Calculated properties

elementary step BF<sub>3</sub>* + * → BF<sub>2</sub>* + F* on Ir(111) / rev-vdW-DF2 (remark: not checked against measurements) / reaction energy for separately adsorbed reactants and products 0.82 eV
surface reaction SiClF* → SiCl* + F* on the Ni-terminated δ-Ni<sub>2</sub>Si(100) surface (axes b < a < c) / rev-vdW-DF2 (remark: not checked against measurements) / reaction energy for separately adsorbed reactants and products 0.63 eV
dissociation of adsorbed CH<sub>3</sub>NH<sub>2</sub> into adsorbed CH<sub>2</sub>NH<sub>2</sub> and adsorbed H on the Si-terminated (021) surface of C49-TiSi<sub>2</sub> (indexed with a < c < b) / optB88-vdW//rev-vdW-DF2 (remark: not checked against measurements) / reaction energy for separately adsorbed reactants and products -0.42 eV
the reaction Mo(C6H6)2* → Mo(cyclo[CCHCHCHCHCH])(C6H6)* + H* on Mo(110) precovered with 11.4 O per nm², 1.75 nm² cell / r²SCAN+rVV10//rev-vdW-DF2 (remark: this method puts whole depositions too far uphill; includes a transfer of charge that depends on the cell, and is probably overstated; the layer rearranges into a higher form than its reference, and a lower one may exist; the layer has a lower arrangement that the search missed) / reaction energy for separately adsorbed reactants and products -1.64 eV
amorphous SiO2 with 4.1 OH per nm², reaction Ru(C6H6)(chd) → Ru(C6H6)* + chd (with further changes of bonds; Ru(C6H6)(chd) = (benzene)(1,3-cyclohexadiene)ruthenium), 1.45 nm² cell / r²SCAN+rVV10 (remark: not checked against measurements; one patch of a glass that a learned potential made; other bonds change too; the slab has a lower form) / reaction energy from the separated reactants to the separated products 1.42 eV
TiI<sub>2</sub>(ads) → TiI(ads) + I(ads) on TiSi(210) (Si termination, b < c < a setting) / optB88-vdW//rev-vdW-DF2 (remark: this method puts whole depositions too far uphill) / reaction energy for separately adsorbed reactants and products 0.98 eV
reaction AlH2(N(CH3)2)* → AlH(N(CH3)2)* + H* on Al-terminated θ-CuAl2(001) / r²SCAN+rVV10//rev-vdW-DF2 (remark: this method puts whole depositions too far uphill) / reaction energy for separately adsorbed reactants and products 0.36 eV
cyclo[CCCH<sub>2</sub>CH<sub>2</sub>CCHCH<sub>2</sub>CH]* + O* → cyclo[CCCH<sub>2</sub>CH<sub>2</sub>CCCH<sub>2</sub>CH]* + OH* on Rh(211) / r²SCAN+rVV10//rev-vdW-DF2 (remark: not checked against measurements; the slab's lower magnetic state isn't used) / reaction energy for separately adsorbed reactants and products -0.88 eV
Cu (111), bare, reaction Zr(NMe2)4 → C8H23N4Zr* + H* (by C-H scission; Zr(NMe2)4 = tetrakis(dimethylamido)zirconium) at a full inhibitor layer of acetic acid (bound by AcOH → C2H3O2* + ½ H2; 6.7 per nm²), less one molecule per cell,, 1.48 nm² supercell / rev-vdW-DF2//r²SCAN+rVV10 (remark: not checked against measurements; the inhibitors move aside, over an unknown barrier) / reaction energy before product desorption, relative to the separated reactants -0.88 eV
the reaction MoNF2* → MoF2* + N* on Mo/N-terminated β-Mo2N(001) / optB88-vdW//rev-vdW-DF2 (remark: this method puts whole depositions too far uphill) / reaction energy for separately adsorbed reactants and products -0.03 eV
N<sub>2</sub>H<sub>4</sub>(a) + Br(a) → NH<sub>2</sub>NH(a) + HBr(a) on an ε-TaN(10-11) slab terminated by N atoms / optB88-vdW//rev-vdW-DF2 (remark: not checked against measurements) / reaction energy for separately adsorbed reactants and products 1.28 eV
the reaction Al(C2H5)2(EtCp)* → Al(C2H5)(EtCp)* + C2H5* on Al/Co-terminated CoAl(110) / rev-vdW-DF2 (remark: this method puts whole depositions too far uphill; the program warned about an electronic state) / reaction energy for separately adsorbed reactants and products -0.40 eV
amorphous Al<sub>2</sub>O<sub>3</sub> with 7.2 OH/nm², reaction OH* + Hacac → acac* + H2O (Hacac = acetylacetone (enol)), 1.11 nm² supercell / r²SCAN+rVV10 (remark: not checked against measurements; one patch of a glass that a learned potential made; other bonds change too; the slab has a lower form) / reaction energy before product desorption, relative to the separated reactants -1.18 eV / reaction energy from the separated reactants to the separated products -0.27 eV / desorption energy of the gaseous by-product 0.91 eV
dissociation of adsorbed SiF<sub>2</sub>N(CH<sub>3</sub>)<sub>2</sub> into adsorbed N(CH<sub>3</sub>)<sub>2</sub> and SiF<sub>2</sub> on the Si-terminated NbSi<sub>2</sub>(10-12) surface / optB88-vdW//rev-vdW-DF2 (remark: not checked against measurements) / reaction energy for separately adsorbed reactants and products 0.37 eV
H-passivated GaN(0001), reaction H* + H* → H2(g) (recombinative desorption) at two neighbouring top atoms (B-H and Ga-H), H coverage of 3/4 monolayer, surface supercell of 1.05 nm² / rev-vdW-DF2//r²SCAN+rVV10 (remark: not checked against measurements) / reaction energy with products at infinite separation 1.46 eV / reaction energy to the adsorbed products, before desorption 1.36 eV / desorption energy of the gaseous product 0.09 eV
F atom transfer from adsorbed Al(C<sub>2</sub>H<sub>5</sub>)F to the Al-terminated Al<sub>3</sub>Ti(110) surface, leaving Al(C<sub>2</sub>H<sub>5</sub>)* / optB88-vdW//rev-vdW-DF2 (remark: this method puts whole depositions too far uphill) / reaction energy for separately adsorbed reactants and products 0.47 eV
elementary step CH<sub>2</sub>NH<sub>2</sub>* + * → CHNH<sub>2</sub>* + H* on Ru(10-11) / optB88-vdW//rev-vdW-DF2 (remark: not checked against measurements) / reaction energy for separately adsorbed reactants and products -0.30 eV
the reaction cyclo[C(CH2CH3)(SiCl)CHCHCHCH]* → cyclo[C(CH2CH3)(Si)CHCHCHCH]* + Cl* on Si-terminated IrSi(011) (axes b < a < c) / RPBE//rev-vdW-DF2 (remark: not checked against measurements) / reaction energy for separately adsorbed reactants and products -0.34 eV
the reaction CH3N(C)CHCN(C)CH3* → CH3N(C)CHC* + CH3NC* on Co(0001) / RPBE//rev-vdW-DF2 (remark: not checked against measurements) / reaction energy for separately adsorbed reactants and products -0.32 eV
the reaction AlHF* → AlH* + F* on Al/Ni-terminated NiAl(110) / r²SCAN+rVV10//rev-vdW-DF2 (remark: this method puts whole depositions too far uphill) / reaction energy for separately adsorbed reactants and products 0.99 eV
the reaction CH2NH* → CHNH* + H* on Si-terminated tetragonal WSi2(112) / r²SCAN+rVV10//rev-vdW-DF2 (remark: not checked against measurements) / reaction energy for separately adsorbed reactants and products 0.21 eV
Ti(CH<sub>3</sub>)(NH<sub>2</sub>)Cl<sub>3</sub>* → Ti(NH<sub>2</sub>)Cl<sub>3</sub>* + CH<sub>3</sub>* on N/Ti-terminated TiN(100) / RPBE//rev-vdW-DF2 (remark: this method puts whole depositions too far uphill) / reaction energy for separately adsorbed reactants and products -0.43 eV
Si(100)(2×1)-Br, one Br atop each dimer atom, etch step (*Si)2(*SiBr)SiBr → the surface without it + SiBr2(g) (SiBr2 leaving, with its neighbour's Br), 1.18 nm² surface cell / rev-vdW-DF2//r²SCAN+rVV10 (remark: not checked against measurements) / reaction energy with products at infinite separation, best site found 4.82 eV
organosilicate glass (SiCOH) with one methyl group to three Si (modelled as Si30C10O55H30), reaction Si-CH3 + H2 → Si-H + CH4 of one molecule with one Si-CH3 bond, at one 1.83 Å bond picked as typical, with the attacked Si bonded to 3 O and 1 C, and the leaving C to 3 H and 1 Si at angles of 109°, 111° and 113° to the bond / rev-vdW-DF2 on r²SCAN+rVV10 geometries (remark: the same calculation in r2SCAN+rVV10 missed its lab check on reaction energies; the glass is a bond-switching model) / ΔE<sub>rxn</sub> (vs. free molecule + empty glass, by-product removed to the gas phase, negative = favourable) 0.00 eV